Simulation summary

At the PBEsol ΔSCF on r2SCAN geometries level, a complex of an Al substitutional on Si and a C self-interstitial in 4H-silicon carbide (P63mc) (4H polytype, charge -1, on the Si site with 4 C at 1.88 to 1.89 Å and the C site with 4 Si at 1.88 to 1.90 Å, atom: Al with 5 C at 1.95 to 2.12 Å, part of the defect) (remark: such values missed their lab check, which had only other elements) shows an Al 2p XPS chemical shift vs. Al on the Si site (q = -1) of 0.64 eV.
According to PBEsol at r2SCAN's lattice, a vacancy of B next to interstitial H in cubic BAs (F-43m) (charge 0, C3v symmetry, local vibrational mode: the 2nd highest of 2, a bend or wag of H across its bond to As, 2-fold degenerate, in a phonon gap) (remark: its lab check passed, but had no case like this) has a harmonic vibrational frequency (64-site supercell, single k-point) of 428 cm-1.